DFT results

With r2SCAN, we obtain for a neutral C vacancy (site 4 of 4) in Hf4Zr3C7 in R-3m (42-atom cell, from the pure elements) a formation energy E_f of 1.3 eV.

With HSE06, we obtain for a neutral Al-on-Ir antisite in LaIr2Al3 in P6/mmm (36-atom cell) a density of states N(E) averaged over approximately EF ± 0.4 eV of 0.430 states/eV per atom.

Calculations on the point defect Ni_Co in AlCo₄Sc in F4̄3m (substitution level 1/16) with HSE06 (remark: doubtful: the cells may be in different spin or electronic states, so their differences needn't come from the stated change) yield a density of states N(E) averaged over approximately EF ± 0.4 eV of 0.348 states/eV per atom, a spin polarization near EF of -3.87 %, a net μ_spin per cell of 25.04 μB and a largest local magnetic moment (spin contribution) of 1.943 μB.

With r2SCAN+rVV10, we obtain for the point defect Cl_O (4-fold site) in As₂BaO₈Ti in P3̄ (substitution level 1/24) a net μ_spin per cell of 1 μB and a largest local magnetic moment (spin contribution) of 0.257 μB.

With HSE06, we obtain for alpha-cristobalite GeO2 in P41212 a lattice constant a of 5.091 Å and a cell length c of 7.227 Å. When it is measured, a = 4.99, c = 7.06 Å (α-cristobalite type).

With r2SCAN, we obtain for Ba3ScAlBi4 in Cm a mean separation ⟨d⟩ between scandium and its 4 closest neighbors of 2.920 Å and a mean separation ⟨d⟩ between aluminum and its 4 closest neighbors of 2.901 Å.

Calculations on the point defect Te_I in AuI in Cmme (substitution level 1/16) with rVV10 (remark: doubtful: the moment doesn't fit the electron count, so bands are partly filled on this k-mesh) yield a net μ_spin per cell of 0.704 μB and a largest local magnetic moment (spin contribution) of 0.257 μB.

Calculations on the neutral point defect Vac_W (6-fold site) in AgO₈W₂Y in C2/m (calculated in a cell of 24 atoms) with optPBE-vdW yield a net μ_spin per cell of 2 μB and a largest local magnetic moment (spin contribution) of 0.751 μB.

With PBEsol, we obtain for the point defect Al_Y (site 1 of 2) in LaLuO₆Y₂ in R3 (substitution level 1/6) a theoretical widest band gap in the vicinity of the Fermi level of 3.853 eV and a theoretical energy separation between the highest filled and lowest empty states of 3.853 eV.

With PBEsol, we obtain for a (110)-oriented film of Au₂La (thickness ~8 Å, Ag replacing the outermost Au atoms) a workfunction of 3.4 eV.

Calculations on the (11-20) surface of AuAg in P-6m2 (4.3 Å film) with PBEsol yield a density of states N(E) averaged over approximately EF ± 0.2 eV of 0.268 states/eV per atom.

Calculations on Mg2HfO4 in C2/m with r2SCAN+rVV10 yield a theoretical smallest direct gap of 4.374 eV.